Calculated properties

BiCl$_{6}$CsCu$_{2}$ (R$\bar{3}$), at 1.5 GPa / r2SCAN / calculated direct band gap 2.446 eV
SSe$_{5}$Zr$_{3}$ (P3m1), +1% biaxial strain in the (0001) plane / r²SCAN+D3(BJ) / calculated direct band gap 1.205 eV
CdZn4Se4Te (R3m), at 1 GPa / HSE06 / calculated direct band gap 0.695 eV
LiTiIrSn (F-43m), on the lattice of LiHfIrSn / AM05 / calculated direct band gap 1.423 eV
ordered GeS$_{0.2}$Se$_{0.6}$Te$_{0.2}$ (R3m) / r2SCAN / calculated direct band gap 0.739 eV
NaYS$_{2}$ (sodium yttrium sulfide) (R3m) / r2SCAN / calculated direct band gap 3.443 eV
AsAt3 (R-3), at 3 GPa / rVV10 / calculated direct band gap 1.131 eV
ordered BeS$_{0.2}$Te$_{0.8}$ (R3m) / PBEsol / calculated direct band gap 1.846 eV
CdPSb (C2), +1.5% uniaxial strain along [100] / LMBJ / calculated direct band gap 1.306 eV
Ga5PAsSb3 (R3m), -1.6% biaxial strain in the (10-10) plane / r²SCAN0+SOC / calculated direct band gap 0.706 eV / ΔE vs. the undeformed cell 6.335 meV/atom / mean in-plane normal stress in the tension-positive convention -2.525 GPa
ordered In$_{0.25}$Al$_{0.75}$Sb (I$\bar{4}$2m) / TASK / calculated direct band gap 2.082 eV
Cd2ZnO3 (Cc), at 10 GPa / HSE06 / calculated direct band gap 2.871 eV
LiNaTe (P4$_{2}$/mmc) / HSE06 / calculated direct band gap 3.261 eV
ordered Si$_{0.5}$Ge$_{0.5}$ (P2$_{1}$), -2% uniaxial strain along [100] / MGGAC / calculated direct band gap 1.700 eV
AlAs$_{4}$Y$_{3}$ (R3m) / LAK / calculated direct band gap 1.921 eV
Al$_{2}$BInSb$_{4}$ (I$\bar{4}$) / HSE06 / calculated direct band gap 1.113 eV / hole eff. mass (directional harmonic avg.) 0.161 mₑ
Cl$_{6}$CsInNa$_{2}$ (R3) / optB88-vdW / calculated direct band gap 3.615 eV
InAl3P2Sb2 (Cm), +2% biaxial strain in the (001) plane / evGW@r²SCAN / calculated direct band gap 1.902 eV
Ba$_{3}$S$_{2}$Te (P$\bar{3}$m1), on the lattice of Pb3S2Te / HSE06 / calculated direct band gap 1.921 eV
BaBiI$_{6}$K (P312) / HSE06 / calculated direct band gap 3.783 eV
NaAgPtH6 (P312) / HSE06 / calculated direct band gap 3.955 eV
ordered LiCd$_{0.5}$Zn$_{0.5}$P (R3m) / M06-SX / calculated direct band gap 1.865 eV
Ga3AlP2As2 (R3m), +1% biaxial strain in the (11-20) plane / DD-r²SCANH / calculated direct band gap 1.995 eV
CdIn$_{2}$O$_{6}$Zn$_{2}$ (R3m), at 5 GPa / r2SCAN / calculated direct band gap 0.896 eV
ordered Ge$_{0.125}$Si$_{0.875}$ (P3m1), -1.5% biaxial strain in the (10-10) plane / OFR2 / calculated direct band gap 0.856 eV
AsIn$_{6}$NP$_{4}$ (R3) / r²SCAN0 / calculated direct band gap 1.359 eV
AsB$_{4}$PSb$_{2}$ (Pmm2), at 6 GPa / HSE06 / calculated direct band gap 0.822 eV
AlFO$_{4}$Sr$_{3}$ (I4/mcm) / r2SCAN / calculated direct band gap 5.415 eV
ordered Rb$_{0.5}$Na$_{0.5}$ZnP (P4mm) / optB88-vdW / calculated direct band gap 0.593 eV
ordered Mg$_{0.5}$Zn$_{0.5}$Se (P3m1), at 3 GPa / HSE06 / calculated direct band gap 2.954 eV
BeMg$_{3}$Te$_{4}$ (Cm) / HSE06 / calculated direct band gap 3.114 eV
PdS$_{8}$SrV$_{2}$ (P$\bar{3}$) / HSE06 / calculated direct band gap 1.312 eV / hole eff. mass (directional harmonic avg.) 0.938 mₑ